Q: What does EAM (force field) give for monoclinic FeCo4 (space group C2/m)?
A: The lowest zone-center optical phonon frequency (negative if imaginary) is 138.7 cm⁻¹.

Q: What does PET-OMAD-S+D3(BJ) (machine-learned potential) give for rhombohedral BiSbSeTe2 (space group R3m)?
A: The lowest zone-center optical phonon frequency (negative if imaginary) is 49.36 cm⁻¹.

Q: What does PBE give for MoSi3C4 (space group P3m1)?
A: The lowest zone-center optical phonon frequency (negative if imaginary) is 115.2 cm⁻¹.

Q: What does PBEsol give for rhombohedral scandium orthoaluminate (ScAlO3) (space group R3c)?
A: The lowest zone-center optical phonon frequency (negative if imaginary) is 236.1 cm⁻¹, the average high-frequency dielectric constant is 4.228, the directionally averaged long-wavelength refractive index is 2.056 and the birefringence (n_e − n_o) is -0.061.

Task: estimate the PBE result for orthorhombic IrPtSi2 (space group Pmc21).
Answer: lowest zone-center optical phonon frequency (negative if imaginary) 57.02 cm⁻¹

Task: estimate the PBEsol result for tetragonal Ag2NiSn (space group P4/nmm).
Answer: lowest zone-center optical phonon frequency (negative if imaginary) 66.41 cm⁻¹

Q: What does PBE give for orthorhombic ScNbB2 (space group Pmn21)?
A: The lowest zone-center optical phonon frequency (negative if imaginary) is 168.1 cm⁻¹.

Task: estimate the Stillinger-Weber (force field) result for monoclinic ordered HgSe0.4Te0.6 (space group C2).
Answer: lowest zone-center optical phonon frequency (negative if imaginary) 53.11 cm⁻¹

Q: What does PET-OMAD-S (machine-learned potential) give for Ga2AlAs3 (space group Cmc21)?
A: The lowest zone-center optical phonon frequency (negative if imaginary) is 49.05 cm⁻¹.

Task: estimate the PET-MAD-S 1.6 (machine-learned potential) result for InAuPdSn (space group P3m1).
Answer: lowest zone-center optical phonon frequency (negative if imaginary) 79.48 cm⁻¹

Task: estimate the SevenNet-0+D3(BJ) (machine-learned potential) result for trigonal ScInAlN3 (space group P3m1).
Answer: lowest zone-center optical phonon frequency (negative if imaginary) 129.6 cm⁻¹

Task: estimate the PBEsol result for rhombohedral ordered In0.2Al0.8P (space group R3m).
Answer: lowest zone-center optical phonon frequency (negative if imaginary) 48.82 cm⁻¹

Task: estimate the MACE-MPA-0 (machine-learned potential) result for tetragonal HfTaC2 (space group P4/mmm).
Answer: lowest zone-center optical phonon frequency (negative if imaginary) 140.0 cm⁻¹

Task: estimate the PBE result for IrCuAl3 (space group P3m1).
Answer: lowest zone-center optical phonon frequency (negative if imaginary) 135.8 cm⁻¹

Task: estimate the PBEsol result for orthorhombic WTiO4 (space group Pmn21).
Answer: lowest zone-center optical phonon frequency (negative if imaginary) 110.8 cm⁻¹

Task: estimate the PBEsol result for monoclinic PtPdTe4 (space group P21/c).
Answer: lowest zone-center optical phonon frequency (negative if imaginary) 45.92 cm⁻¹

Q: What does PET-MAD-S 1.6 (machine-learned potential) give for PtAgCuZn (space group Pmm2)?
A: The lowest zone-center optical phonon frequency (negative if imaginary) is 66.30 cm⁻¹.

Q: What does MACE-MPA-0+D3(BJ) (machine-learned potential) give for Ge2CO2 (space group I-4m2)?
A: The lowest zone-center optical phonon frequency (negative if imaginary) is 166.4 cm⁻¹.

Task: estimate the SevenNet-0 (machine-learned potential) result for monoclinic ordered Ga0.2Al0.8N (space group C2/m).
Answer: lowest zone-center optical phonon frequency (negative if imaginary) 194.6 cm⁻¹

Task: estimate the SevenNet-l3i5 (machine-learned potential) result for AgCuAl2O4 (space group P-6m2).
Answer: lowest zone-center optical phonon frequency (negative if imaginary) 53.73 cm⁻¹

Task: estimate the PBEsol result for monoclinic RuNiSi2 (space group P21).
Answer: lowest zone-center optical phonon frequency (negative if imaginary) 145.1 cm⁻¹

Q: What does PBE give for orthorhombic YScInN3 (space group Imm2)?
A: The lowest zone-center optical phonon frequency (negative if imaginary) is 113.1 cm⁻¹, the average high-frequency dielectric constant is 9.580 and the directionally averaged long-wavelength refractive index is 3.095.

Task: estimate the MACE-MPA-0+D3(BJ) (machine-learned potential) result for orthorhombic lanthanum orthoantimonate (LaSbO4) (space group Pbcn).
Answer: lowest zone-center optical phonon frequency (negative if imaginary) 41.32 cm⁻¹

Q: What does LDA give for monoclinic Sb3GaSe4Te2 (space group Cm)?
A: The lowest zone-center optical phonon frequency (negative if imaginary) is 37.81 cm⁻¹.